Relaxed structures from a DFT study of one Pt atom on free-standing pristine monolayer 1H-WSe2, at 4% biaxial tension

They can include metastable forms and reference structures, such as a clean host or a free molecule. Learned potentials proposed many of the starting structures, and made any amorphous part.

A slab (PtSe54W27), relaxed in r2SCAN+rVV10:
82
Lattice="15.4402 8.9144 0 -15.4402 8.9144 0 0 0 17" pbc="T T F"
Se 1.713 0.99 6.321
Se -3.434 3.958 6.305
Se 0.001 3.959 6.304
Se 3.431 3.958 6.296
Se 6.865 3.964 6.294
Se -12.012 6.936 6.305
Se -8.578 6.932 6.287
Se -5.147 6.935 6.287
Se -1.717 6.93 6.294
Se 1.714 6.936 6.287
Se 5.145 6.932 6.287
Se 8.579 6.937 6.304
Se -10.297 9.907 6.296
Se -6.865 9.904 6.287
Se -3.428 9.906 6.296
Se -0.005 9.906 6.296
Se 3.432 9.905 6.287
Se 6.864 9.908 6.296
Se 10.294 9.904 6.321
Se -5.144 12.876 6.304
Se -1.717 12.878 6.322
Se 1.711 12.877 6.305
Se 5.142 12.878 6.294
Se 8.576 12.872 6.296
Se 12.035 6.949 6.394
Se 13.724 9.874 6.394
Se -0.028 15.863 6.394
W 3.436 1.984 7.929
W 8.573 4.95 7.924
W -8.579 4.954 7.913
W -5.153 4.962 7.915
W -1.717 4.957 7.924
W 1.72 4.962 7.915
W 5.146 4.954 7.912
W -10.283 7.923 7.915
W -6.863 7.924 7.908
W -3.433 7.923 7.913
W 0 7.923 7.913
W 3.43 7.924 7.908
W 6.85 7.924 7.915
W -8.578 10.895 7.912
W -5.154 10.886 7.915
W -1.717 10.889 7.93
W 1.72 10.886 7.915
W 5.144 10.895 7.913
W 8.571 10.898 7.93
W 3.434 13.864 7.924
W -3.46 2.005 7.952
W 0.027 2.006 7.952
W -13.691 7.935 7.952
W 10.257 7.935 7.952
W 13.723 7.924 8.039
W -3.44 13.831 7.952
W 0.006 13.831 7.953
Se -6.869 3.971 9.54
Se 3.436 3.972 9.539
Se 6.855 3.958 9.537
Se -8.57 6.933 9.534
Se -5.152 6.941 9.534
Se -1.716 6.94 9.537
Se 1.719 6.941 9.534
Se 5.137 6.933 9.534
Se -10.283 9.905 9.539
Se -6.868 9.897 9.534
Se -3.438 9.895 9.54
Se 0.005 9.895 9.54
Se 3.435 9.897 9.534
Se 6.85 9.904 9.54
Se 5.152 12.873 9.537
Se 1.735 1.002 9.569
Se -1.716 1.184 9.648
Se -3.448 3.999 9.552
Se 0.015 3.999 9.552
Se 11.84 6.836 9.648
Se -11.97 6.929 9.552
Se 8.536 6.929 9.552
Se 10.272 9.916 9.569
Se -5.172 12.844 9.552
Se 1.738 12.844 9.553
Se -1.717 12.853 9.57
Se 0.165 15.752 9.648
Pt 13.721 7.925 10.713

A slab (PtSe54W27), relaxed in r2SCAN+rVV10:
82
Lattice="15.4402 8.9144 0 -15.4402 8.9144 0 0 0 17" pbc="T T F"
Se -1.723 1.01 5.823
Se 1.721 1.01 5.823
Se -6.863 3.962 5.841
Se -3.434 3.969 5.84
Se -0.001 3.963 5.845
Se 3.432 3.969 5.84
Se 6.862 3.962 5.842
Se -11.99 6.929 5.824
Se -8.572 6.932 5.84
Se -5.148 6.934 5.844
Se -1.716 6.933 5.842
Se 1.715 6.933 5.842
Se 5.146 6.934 5.844
Se 8.57 6.932 5.84
Se 11.988 6.929 5.823
Se -10.292 9.906 5.843
Se -6.863 9.905 5.842
Se -3.436 9.9 5.84
Se -0.001 9.902 5.843
Se 3.435 9.9 5.84
Se 6.861 9.905 5.841
Se 10.29 9.906 5.843
Se -5.149 12.876 5.845
Se -1.73 12.861 5.824
Se 1.728 12.861 5.824
Se 5.147 12.876 5.846
Se -0.001 15.848 5.864
W -13.678 7.951 7.439
W 13.677 7.951 7.439
W -0.001 13.813 7.44
W -3.428 1.988 7.459
W -0.001 1.974 7.459
W 3.426 1.988 7.459
W -8.575 4.954 7.464
W -5.149 4.952 7.464
W -1.719 4.955 7.464
W 1.718 4.955 7.464
W 5.147 4.952 7.464
W 8.574 4.954 7.464
W -10.29 7.917 7.459
W -6.863 7.926 7.464
W -3.431 7.923 7.465
W -0.001 7.921 7.464
W 3.429 7.923 7.465
W 6.861 7.926 7.464
W 10.288 7.917 7.459
W -8.576 10.897 7.463
W -5.148 10.892 7.464
W -1.724 10.895 7.46
W 1.723 10.895 7.46
W 5.146 10.892 7.464
W 8.574 10.897 7.463
W -3.425 13.871 7.46
W 3.424 13.871 7.46
Se -0.002 15.849 8.981
Se -6.864 3.961 9.087
Se -3.433 3.963 9.086
Se -0.001 3.957 9.08
Se 3.431 3.963 9.086
Se 6.862 3.962 9.087
Se -12.01 6.939 9.083
Se -8.577 6.933 9.086
Se -5.147 6.934 9.085
Se -1.716 6.933 9.087
Se 1.714 6.933 9.087
Se 5.146 6.934 9.085
Se 8.576 6.933 9.086
Se 12.008 6.939 9.082
Se -13.721 9.903 9.083
Se -10.296 9.904 9.079
Se -6.863 9.906 9.087
Se -3.433 9.904 9.086
Se -0.001 9.907 9.079
Se 3.431 9.904 9.086
Se 6.862 9.906 9.087
Se 10.294 9.904 9.078
Se 13.719 9.902 9.082
Se -5.143 12.879 9.081
Se -1.712 12.874 9.083
Se 1.711 12.874 9.083
Se 5.142 12.879 9.081
Pt -0.008 15.858 11.177

A slab (PtSe54W27), relaxed in r2SCAN+rVV10:
82
Lattice="15.4402 8.9144 0 -15.4402 8.9144 0 0 0 17" pbc="T T F"
Se -6.872 3.967 6.148
Se -3.442 3.974 6.144
Se 3.439 3.973 6.144
Se 6.869 3.966 6.147
Se -5.153 6.938 6.146
Se 5.15 6.937 6.146
Se -10.28 9.907 6.143
Se -6.858 9.907 6.146
Se -3.434 9.899 6.146
Se -0.001 9.896 6.148
Se 3.431 9.899 6.146
Se 6.855 9.907 6.146
Se 10.277 9.908 6.144
Se -1.722 12.863 6.144
Se 1.72 12.863 6.143
Se -1.726 0.996 6.183
Se 1.723 0.995 6.182
Se -0.002 3.952 6.161
Se -12.019 6.939 6.162
Se -8.585 6.938 6.151
Se -1.718 6.926 6.151
Se 1.715 6.926 6.15
Se 8.582 6.938 6.151
Se 12.017 6.939 6.161
Se -5.142 12.879 6.15
Se 5.139 12.879 6.15
Se -0.001 15.838 6.182
W -3.471 2.003 7.762
W -0.001 1.99 7.793
W 3.468 2.002 7.761
W -1.719 4.949 7.775
W 1.716 4.949 7.775
W -8.585 4.956 7.771
W -5.156 4.961 7.769
W 5.153 4.961 7.768
W 8.582 4.955 7.77
W -13.72 7.92 7.794
W -10.296 7.928 7.775
W -6.865 7.928 7.77
W -3.435 7.921 7.77
W -0.001 7.918 7.77
W 3.432 7.92 7.769
W 6.862 7.928 7.769
W 10.294 7.928 7.775
W 13.716 7.919 7.794
W -8.569 10.898 7.768
W -5.144 10.895 7.769
W -1.72 10.885 7.768
W 1.717 10.885 7.768
W 5.142 10.895 7.769
W 8.566 10.897 7.768
W -0.001 13.824 7.761
W -3.429 13.866 7.775
W 3.426 13.866 7.775
Se -1.733 1 9.428
Se 1.731 1 9.43
Se -6.871 3.966 9.389
Se -3.447 3.972 9.392
Se -0.001 3.966 9.407
Se 3.443 3.971 9.391
Se 6.868 3.966 9.389
Se -12.006 6.931 9.407
Se -8.58 6.936 9.393
Se -5.153 6.937 9.392
Se -1.719 6.931 9.393
Se 1.716 6.931 9.393
Se 5.15 6.937 9.391
Se 8.577 6.936 9.392
Se 12.004 6.931 9.406
Se -10.28 9.912 9.392
Se -6.858 9.908 9.391
Se -3.433 9.899 9.391
Se -0.001 9.897 9.39
Se 3.43 9.899 9.391
Se 6.855 9.907 9.391
Se 10.276 9.912 9.392
Se -5.145 12.876 9.393
Se -1.718 12.86 9.391
Se 1.715 12.86 9.392
Se 5.143 12.876 9.393
Se -0.001 15.829 9.431
Pt -0.006 0.006 10.857

A slab (PtSe54W27), relaxed in r2SCAN+rVV10:
82
Lattice="15.4402 8.9144 0 -15.4402 8.9144 0 0 0 17" pbc="T T F"
Se -1.704 1.141 6.6
Se 3.427 3.986 6.647
Se 1.736 1.009 6.684
Se -3.434 3.972 6.704
Se 0.01 4.028 6.657
Se 6.844 3.956 6.683
Se -11.977 6.92 6.714
Se -8.557 6.911 6.663
Se -5.134 6.935 6.677
Se 5.132 6.947 6.664
Se -1.717 6.97 6.688
Se 1.706 6.978 6.666
Se -10.289 9.9 6.658
Se -6.866 9.89 6.687
Se -3.422 9.933 6.746
Se 3.43 9.927 6.705
Se 6.882 9.91 6.703
Se 5.159 12.869 6.7
Se 8.597 12.859 6.689
Se 8.568 6.917 6.76
Se 10.309 9.857 6.771
Se -0.016 9.956 6.751
Se -5.192 12.856 6.752
Se 1.725 12.88 6.765
Se 0.087 15.836 6.864
Se 12.01 6.953 7.02
Se -1.747 12.947 6.997
W -3.392 2.006 8.346
W 3.447 2.014 8.28
W 0.018 2.065 8.289
W -8.553 4.945 8.305
W -5.149 4.967 8.31
W -1.704 4.99 8.3
W 1.727 4.994 8.278
W 5.119 4.962 8.284
W -10.245 7.922 8.291
W -6.861 7.899 8.294
W -3.442 7.921 8.323
W 0.006 7.938 8.321
W 3.427 7.929 8.297
W 6.81 7.921 8.317
W -8.601 10.88 8.294
W 5.166 10.893 8.322
W 8.594 10.905 8.34
W -13.615 7.979 8.36
W 13.921 8.26 8.359
W -5.198 10.864 8.355
W -1.727 10.856 8.422
W 1.747 10.897 8.37
W -6.931 13.812 8.364
W 3.476 13.841 8.357
W 10.172 7.926 8.465
W -3.7 13.734 8.595
W 0.188 13.795 8.569
Pt -1.823 15.216 9.613
Se 1.757 1.081 9.924
Se 6.768 3.927 9.936
Se -6.849 3.976 9.943
Se -3.423 4.01 9.931
Se 0.029 4.034 9.913
Se 3.421 3.985 9.905
Se -11.889 6.945 9.948
Se -8.554 6.921 9.923
Se -5.156 6.929 9.935
Se -1.713 6.943 9.937
Se 1.724 6.944 9.924
Se 5.102 6.924 9.925
Se -6.922 9.847 9.932
Se -10.299 9.906 9.911
Se 3.471 9.875 9.949
Se 6.864 9.905 9.945
Se -1.646 1.188 10.006
Se 8.398 6.896 9.991
Se -3.478 9.85 9.986
Se 0.031 9.864 9.989
Se 10.294 9.95 9.995
Se 5.208 12.864 9.95
Se -5.389 12.705 10.094
Se 1.892 12.784 10.082
Se -1.723 12.682 10.199
Se 0.454 15.854 10.232
Se 11.381 6.723 10.4

A slab (PtSe54W27), relaxed in r2SCAN+rVV10:
82
Lattice="15.4402 8.9144 0 -15.4402 8.9144 0 0 0 17" pbc="T T F"
Se -3.422 4.252 6.782
Se 8.439 6.81 6.797
Se -5.245 12.753 6.842
Se 1.866 12.761 6.827
Se 1.715 1 6.879
Se -1.732 1.271 6.863
Se -6.815 3.947 6.874
Se 3.419 3.959 6.88
Se 0.022 4.075 6.877
Se -8.559 6.897 6.867
Se 5.141 6.9 6.878
Se -5.16 6.997 6.876
Se -1.675 7.038 6.871
Se 1.748 6.964 6.862
Se -10.321 9.859 6.887
Se -6.913 9.864 6.863
Se -3.442 9.906 6.88
Se 0.065 9.913 6.882
Se 3.52 9.861 6.866
Se 6.942 9.876 6.878
Se 10.432 9.87 6.937
Se -8.627 12.808 6.877
Se -1.689 12.783 6.895
Se 5.222 12.829 6.886
Se -3.603 15.686 6.856
Se 0.172 15.726 6.946
Se 3.503 15.785 6.857
W 3.409 1.975 8.5
W 0.062 2.115 8.5
W -3.362 2.476 8.5
W -8.517 4.93 8.5
W 5.132 4.919 8.5
W -5.139 5.033 8.5
W 1.734 5.018 8.5
W -1.71 5.092 8.5
W 10.011 7.712 8.5
W -13.547 7.943 8.5
W -10.266 7.857 8.5
W -6.888 7.922 8.5
W 3.458 7.909 8.5
W 6.864 7.876 8.5
W -3.423 7.961 8.5
W 0.058 7.96 8.5
W 12.364 8.829 8.5
W -8.61 10.839 8.5
W -5.216 10.839 8.5
W 5.225 10.84 8.5
W -1.691 10.852 8.5
W 1.833 10.853 8.5
W 8.643 10.889 8.5
W -3.58 13.645 8.5
W 0.218 13.638 8.5
W -6.917 13.792 8.5
W 3.495 13.802 8.5
Pt -1.674 15.641 8.5
Se 1.715 1 10.121
Se -1.732 1.271 10.137
Se -6.815 3.947 10.126
Se 3.419 3.959 10.12
Se 0.022 4.075 10.124
Se -8.559 6.897 10.133
Se 5.141 6.9 10.122
Se -5.16 6.997 10.125
Se -1.675 7.038 10.129
Se 1.748 6.964 10.138
Se -10.321 9.859 10.113
Se -6.913 9.864 10.137
Se -3.442 9.906 10.12
Se 0.065 9.913 10.119
Se 3.52 9.861 10.134
Se 6.942 9.876 10.122
Se 10.432 9.87 10.063
Se -8.627 12.808 10.123
Se -1.689 12.783 10.105
Se 5.222 12.829 10.114
Se -3.603 15.686 10.144
Se 0.172 15.726 10.054
Se 3.503 15.785 10.144
Se -3.422 4.252 10.218
Se 8.439 6.81 10.203
Se -5.245 12.753 10.158
Se 1.866 12.761 10.173

A slab (PtSe54W27), relaxed in r2SCAN+rVV10:
82
Lattice="15.4402 8.9144 0 -15.4402 8.9144 0 0 0 17" pbc="T T F"
Se 0.627 15.636 6.601
Se 11.554 6.939 6.77
Se -1.71 12.682 6.801
Se 1.957 12.704 6.906
Se -5.325 12.783 6.919
Se 1.714 1.035 7.005
Se -1.786 1.187 6.995
Se -11.83 6.896 7.009
Se -3.464 9.864 7.012
Se 0.046 9.85 7.015
Se 6.8 3.949 7.05
Se -6.853 3.985 7.095
Se -3.462 4.033 7.087
Se -0.01 4.009 7.07
Se 3.416 3.976 7.057
Se -8.535 6.924 7.075
Se -5.156 6.943 7.077
Se -1.719 6.943 7.063
Se 1.723 6.929 7.065
Se 5.122 6.921 7.078
Se 8.457 6.945 7.053
Se 3.49 9.847 7.068
Se -10.296 9.904 7.056
Se -6.903 9.875 7.052
Se 6.867 9.906 7.09
Se 10.251 9.995 7.077
Se 5.24 12.841 7.064
Pt -1.609 15.216 7.386
W 0.268 13.734 8.405
W -3.62 13.794 8.432
W -13.604 7.925 8.536
W 8.532 4.926 8.644
W 10.183 7.978 8.64
W 13.525 8.258 8.642
W -5.179 10.896 8.631
W -1.705 10.856 8.578
W 1.766 10.864 8.646
W 3.498 13.812 8.636
W -0.04 2.005 8.654
W 3.414 1.99 8.661
W -3.45 2.066 8.711
W 5.121 4.944 8.695
W -8.551 4.962 8.716
W -5.159 4.994 8.722
W -1.728 4.99 8.7
W 1.717 4.966 8.691
W -10.242 7.921 8.684
W -6.859 7.928 8.704
W -3.438 7.937 8.68
W 0.01 7.921 8.677
W 3.428 7.899 8.706
W 6.812 7.922 8.709
W -8.599 10.893 8.679
W 5.169 10.88 8.706
W 8.56 10.927 8.721
Se -1.685 12.946 10.004
Se -0.002 15.868 9.98
Se 11.921 6.921 10.137
Se -13.741 9.857 10.23
Se -3.417 9.955 10.25
Se -5.158 12.879 10.236
Se 1.76 12.855 10.249
Se 3.44 15.831 10.241
Se 3.41 3.945 10.311
Se -3.442 4.028 10.343
Se 0.001 3.971 10.296
Se 6.848 3.954 10.301
Se -8.564 6.946 10.337
Se 1.701 6.935 10.323
Se 5.124 6.91 10.338
Se 8.545 6.919 10.287
Se -5.138 6.978 10.334
Se -1.715 6.969 10.312
Se -10.314 9.91 10.297
Se -6.863 9.927 10.296
Se -0.011 9.933 10.254
Se 3.433 9.889 10.314
Se 6.856 9.9 10.343
Se 10.272 9.923 10.316
Se 5.164 12.87 10.317
Se -1.729 1.14 10.399
Se -6.86 3.985 10.353

A slab (PtSe54W27), relaxed in r2SCAN+rVV10:
82
Lattice="15.4402 8.9144 0 -15.4402 8.9144 0 0 0 17" pbc="T T F"
Se -3.432 3.964 6.287
Se -0.001 3.958 6.293
Se 3.43 3.964 6.287
Se 6.861 3.961 6.287
Se -8.583 6.936 6.296
Se -5.151 6.933 6.287
Se -1.713 6.934 6.295
Se 1.711 6.934 6.295
Se 5.148 6.933 6.287
Se 8.581 6.936 6.297
Se 12.01 6.933 6.322
Se -13.724 9.902 6.304
Se -10.293 9.901 6.296
Se -6.86 9.907 6.294
Se -3.429 9.905 6.304
Se -0.001 9.906 6.32
Se 3.427 9.905 6.304
Se 6.858 9.907 6.294
Se 10.291 9.901 6.296
Se 13.722 9.902 6.304
Se -5.145 12.88 6.305
Se 5.143 12.88 6.305
Se 8.577 12.875 6.287
Se 3.428 15.847 6.322
Se -1.689 12.892 6.394
Se 1.688 12.892 6.393
Se -0.001 15.817 6.394
W -3.438 1.991 7.915
W -0.001 1.986 7.923
W 3.436 1.991 7.915
W -8.569 4.952 7.915
W -5.148 4.952 7.907
W -1.718 4.951 7.912
W 1.716 4.951 7.912
W 5.146 4.952 7.907
W 8.567 4.952 7.916
W -10.289 7.928 7.93
W -6.863 7.923 7.913
W -3.438 7.914 7.914
W -0.001 7.917 7.928
W 3.436 7.914 7.914
W 6.86 7.923 7.913
W 10.288 7.927 7.93
W -8.579 10.897 7.913
W -5.152 10.893 7.924
W 5.15 10.893 7.924
W 8.577 10.897 7.913
W -13.699 7.949 7.953
W 13.697 7.949 7.953
W -1.724 10.859 7.952
W 1.722 10.859 7.951
W -3.466 13.878 7.954
W -0.001 13.866 8.039
W 3.464 13.878 7.953
Se -6.855 3.962 9.534
Se -3.437 3.97 9.533
Se -0.001 3.969 9.536
Se 3.434 3.97 9.533
Se 6.853 3.962 9.534
Se -8.568 6.933 9.54
Se -5.152 6.926 9.533
Se -1.723 6.923 9.538
Se 1.72 6.923 9.539
Se 5.15 6.926 9.533
Se 8.566 6.933 9.54
Se -10.289 9.915 9.54
Se -6.869 9.902 9.537
Se 6.867 9.902 9.537
Se 10.287 9.915 9.54
Se -1.733 1.029 9.552
Se 1.731 1.028 9.552
Se -11.99 6.945 9.57
Se 11.989 6.946 9.57
Se -3.456 9.872 9.552
Se -0.001 9.881 9.568
Se 3.454 9.872 9.551
Se -1.883 12.778 9.649
Se 1.879 12.779 9.647
Se -5.187 12.872 9.553
Se 5.185 12.872 9.552
Se -0.001 16.044 9.649
Pt -0.005 13.873 10.713

A slab (PtSe54W27), relaxed in r2SCAN+rVV10:
82
Lattice="15.4402 8.9144 0 -15.4402 8.9144 0 0 0 17" pbc="T T F"
Se -8.559 6.92 6.647
Se 1.853 12.813 6.599
Se 1.719 1.027 6.713
Se -3.412 3.952 6.705
Se 0 3.979 6.7
Se 3.422 3.994 6.663
Se 6.847 3.969 6.687
Se -11.983 6.944 6.683
Se -5.143 6.916 6.664
Se -1.701 6.95 6.703
Se 5.154 6.946 6.678
Se 8.607 6.929 6.746
Se 1.71 6.961 6.689
Se -10.295 9.914 6.658
Se -6.877 9.894 6.683
Se 3.439 9.899 6.704
Se 6.893 9.887 6.688
Se 8.612 12.848 6.666
Se 5.209 12.854 6.657
Se -1.708 0.999 6.765
Se -3.451 9.907 6.76
Se -0.034 9.944 6.771
Se 10.329 9.868 6.751
Se -5.188 12.849 6.753
Se 0.033 15.931 6.864
Se -1.699 12.869 7.02
Se -3.387 15.787 6.997
W 3.453 2.026 8.291
W -8.536 4.943 8.278
W -5.145 4.948 8.297
W -1.708 4.973 8.322
W 1.721 4.98 8.305
W 5.125 4.968 8.294
W -10.257 7.923 8.279
W -6.868 7.898 8.284
W -3.46 7.882 8.317
W 0.016 7.935 8.34
W 3.442 7.917 8.31
W 6.854 7.918 8.324
W -8.603 10.885 8.294
W 1.757 10.919 8.345
W 5.185 10.888 8.3
W 8.592 10.896 8.321
W 3.513 13.842 8.289
W -3.415 2.01 8.37
W 0 2.034 8.357
W 8.524 4.926 8.355
W 10.252 7.935 8.422
W -13.623 7.994 8.36
W -5.229 10.865 8.365
W 0.389 13.87 8.357
W -1.775 10.792 8.466
W 13.755 8.125 8.569
W -3.681 13.702 8.596
Pt -1.458 14.587 9.613
Se 1.786 1.091 9.948
Se 6.782 3.941 9.932
Se -6.85 3.966 9.924
Se -3.437 4.013 9.949
Se 3.432 3.991 9.923
Se -11.911 6.926 9.923
Se -8.563 6.915 9.905
Se -5.177 6.902 9.925
Se -1.715 6.937 9.945
Se 1.734 6.941 9.943
Se 5.138 6.93 9.935
Se -6.941 9.843 9.936
Se -10.295 9.901 9.91
Se 3.477 9.891 9.931
Se 6.872 9.905 9.937
Se 5.223 12.868 9.912
Se 0.02 4.024 9.95
Se 8.506 6.922 9.986
Se -3.554 9.77 9.992
Se 0.039 9.885 9.995
Se 10.274 9.955 9.989
Se 1.921 12.839 10.005
Se -1.708 1.192 10.082
Se -5.417 12.755 10.095
Se 11.835 7.025 10.199
Se 0.231 16.241 10.231
Se -2.212 12.44 10.401

A slab (PtSe54W27), relaxed in r2SCAN+rVV10:
82
Lattice="15.4402 8.9144 0 -15.4402 8.9144 0 0 0 17" pbc="T T F"
Se -1.741 1.18 6.827
Se -3.608 9.847 6.797
Se 3.686 9.769 6.782
Se -5.303 12.854 6.843
Se 1.696 1.085 6.856
Se 6.801 3.939 6.862
Se -6.82 3.976 6.862
Se 3.409 3.997 6.867
Se -3.425 4.061 6.867
Se -0.004 4.052 6.886
Se -12.002 6.929 6.879
Se -8.587 6.925 6.88
Se -5.179 6.946 6.878
Se 5.195 6.891 6.876
Se 8.573 6.925 6.88
Se -1.701 7.018 6.878
Se 1.726 6.983 6.875
Se 11.94 7.005 6.895
Se -10.348 9.905 6.887
Se -6.946 9.897 6.877
Se 6.972 9.888 6.871
Se 0.039 10.043 6.937
Se 10.332 9.958 6.882
Se 1.949 12.723 6.863
Se -1.942 12.81 6.856
Se 5.255 12.84 6.877
Se -0.02 16.059 6.946
W 3.387 2.039 8.5
W -3.41 2.105 8.5
W -0.025 2.069 8.5
W -8.512 4.936 8.5
W 5.132 4.932 8.5
W 8.494 4.922 8.5
W -5.147 4.984 8.5
W -1.725 5.048 8.5
W 1.726 5.017 8.5
W -10.31 7.909 8.5
W -6.899 7.929 8.5
W -3.472 7.95 8.5
W 3.504 7.891 8.5
W 6.898 7.913 8.5
W 0.026 7.985 8.5
W 10.267 7.968 8.5
W -13.62 8.068 8.5
W 13.634 8.229 8.5
W 2.179 10.709 8.5
W -2.041 10.758 8.5
W 5.27 10.832 8.5
W -8.643 10.897 8.5
W -5.239 10.886 8.5
W 8.638 10.929 8.5
W 0.103 12.238 8.5
W -3.698 13.851 8.5
W 3.577 13.854 8.5
Pt -1.018 14.503 8.5
Se 1.696 1.085 10.143
Se 6.801 3.939 10.137
Se -6.82 3.976 10.138
Se 3.409 3.997 10.133
Se -3.425 4.061 10.134
Se -0.004 4.052 10.114
Se -12.002 6.929 10.121
Se -8.587 6.925 10.12
Se -5.179 6.946 10.122
Se 5.195 6.891 10.125
Se 8.573 6.924 10.12
Se -1.702 7.018 10.122
Se 1.726 6.983 10.126
Se 11.94 7.005 10.105
Se -10.348 9.905 10.113
Se -6.946 9.897 10.123
Se 6.972 9.888 10.129
Se 0.038 10.043 10.063
Se 10.332 9.958 10.118
Se 1.949 12.723 10.137
Se -1.943 12.81 10.144
Se 5.255 12.84 10.123
Se -0.02 16.059 10.054
Se -1.741 1.18 10.173
Se -3.608 9.847 10.203
Se 3.686 9.769 10.218
Se -5.303 12.854 10.157

A slab (PtSe54W27), relaxed in r2SCAN+rVV10:
82
Lattice="15.4402 8.9144 0 -15.4402 8.9144 0 0 0 17" pbc="T T F"
Se -2.212 12.439 6.6
Se 11.836 7.025 6.8
Se 0.231 16.24 6.768
Se -1.708 1.191 6.917
Se -5.417 12.753 6.906
Se 0.019 4.022 7.05
Se 8.507 6.921 7.014
Se -3.553 9.769 7.009
Se 0.039 9.883 7.005
Se 10.273 9.954 7.011
Se 1.921 12.838 6.995
Se 1.785 1.089 7.052
Se 6.782 3.94 7.068
Se -6.85 3.965 7.077
Se -3.437 4.012 7.052
Se 3.432 3.99 7.077
Se -11.911 6.925 7.076
Se -8.564 6.913 7.095
Se -5.177 6.901 7.075
Se -1.715 6.936 7.056
Se 1.735 6.939 7.057
Se 5.138 6.928 7.065
Se -6.94 9.841 7.064
Se -10.295 9.9 7.089
Se 3.476 9.889 7.07
Se 6.872 9.903 7.064
Se 5.223 12.866 7.087
Pt -1.459 14.586 7.386
W 13.755 8.124 8.431
W -3.681 13.701 8.404
W -1.775 10.79 8.535
W -3.415 2.008 8.631
W -0.001 2.033 8.643
W 8.525 4.924 8.645
W 10.253 7.934 8.578
W -13.624 7.992 8.639
W -5.229 10.864 8.636
W 0.388 13.87 8.641
W 3.453 2.024 8.709
W -8.537 4.942 8.723
W -5.145 4.947 8.704
W -1.708 4.971 8.678
W 1.721 4.978 8.695
W 5.126 4.967 8.706
W -10.258 7.922 8.721
W -6.869 7.896 8.716
W -3.46 7.881 8.683
W 0.016 7.934 8.661
W 3.442 7.915 8.691
W 6.854 7.917 8.677
W -8.603 10.883 8.706
W 1.756 10.917 8.654
W 5.185 10.887 8.701
W 8.592 10.894 8.68
W 3.512 13.84 8.711
Se -1.698 12.868 9.98
Se -3.386 15.786 10.003
Se 0.032 15.93 10.136
Se -1.708 0.998 10.235
Se -3.451 9.905 10.241
Se -0.034 9.943 10.23
Se 10.329 9.867 10.249
Se -5.187 12.848 10.248
Se 1.719 1.025 10.286
Se -3.413 3.951 10.296
Se -0.001 3.977 10.3
Se 3.422 3.992 10.337
Se 6.847 3.967 10.313
Se -11.984 6.943 10.316
Se -5.143 6.915 10.337
Se -1.701 6.948 10.297
Se 5.155 6.944 10.323
Se 8.607 6.928 10.254
Se 1.71 6.959 10.311
Se -10.296 9.912 10.342
Se -6.877 9.892 10.317
Se 3.438 9.898 10.296
Se 6.892 9.886 10.313
Se 8.611 12.847 10.334
Se 5.208 12.853 10.343
Se -8.56 6.919 10.353
Se 1.851 12.812 10.4

A slab (PtSe54W27), relaxed in r2SCAN+rVV10:
82
Lattice="15.4402 8.9144 0 -15.4402 8.9144 0 0 0 17" pbc="T T F"
Se -1.697 1.302 6.53
Se -3.422 4.233 6.535
Se 8.345 6.788 6.535
Se -3.695 15.676 6.53
Se -6.823 3.955 6.647
Se 0.03 4.111 6.637
Se 6.888 9.873 6.647
Se 10.372 9.858 6.594
Se -5.262 12.775 6.638
Se 3.388 3.909 6.705
Se -8.55 6.902 6.696
Se 5.084 6.887 6.67
Se -5.138 7.009 6.67
Se 1.721 6.982 6.682
Se -1.683 7.058 6.674
Se -10.338 9.85 6.719
Se -6.902 9.875 6.682
Se 3.471 9.895 6.696
Se -3.407 9.968 6.705
Se 0.024 9.97 6.719
Se -8.671 12.784 6.673
Se 5.205 12.842 6.71
Se -13.756 9.772 6.832
Se 1.793 12.857 6.806
Se -1.617 12.969 6.832
Se 3.486 15.79 6.806
Se 0.137 15.768 6.942
W 12.343 8.72 8.063
W -3.358 2.38 8.177
W 9.981 7.659 8.177
W 8.637 10.861 8.228
W 0.038 2.192 8.28
W -8.503 4.913 8.309
W 5.098 4.908 8.303
W -5.118 5.012 8.268
W 1.713 5.011 8.309
W -1.709 5.074 8.273
W -6.855 7.922 8.309
W 3.436 7.918 8.309
W 6.823 7.869 8.268
W -3.417 7.986 8.304
W 0.03 7.986 8.319
W -8.617 10.837 8.319
W 5.217 10.85 8.309
W -5.2 10.867 8.309
W -3.595 13.729 8.28
W -6.967 13.799 8.273
W -10.219 7.884 8.357
W 1.787 10.849 8.357
W -12.025 10.858 8.361
W -1.692 10.928 8.361
W 3.558 13.793 8.4
W 1.843 16.685 8.55
W 0.197 13.833 8.55
Pt -1.065 16.463 8.934
Se 10.464 9.805 9.717
Se -1.675 1.115 9.832
Se -3.524 15.751 9.833
Se 3.398 3.959 9.942
Se -3.404 4.138 9.946
Se -0.006 4.098 9.94
Se 8.436 6.821 9.946
Se 5.125 6.897 9.917
Se -5.127 6.968 9.917
Se -1.699 7.018 9.924
Se 1.727 6.971 9.943
Se -6.889 9.875 9.943
Se -3.446 9.934 9.943
Se 6.96 9.859 9.889
Se -8.644 12.818 9.924
Se -5.268 12.814 9.939
Se 8.666 12.813 9.889
Se 1.679 1.009 9.982
Se -11.77 6.841 10.048
Se -8.492 6.881 9.952
Se -10.298 9.875 9.973
Se 0.023 9.924 9.973
Se 3.519 9.856 9.952
Se 1.914 12.715 10.049
Se 5.289 12.793 9.969
Se -1.751 12.899 9.982
Se 0.58 15.513 10.47
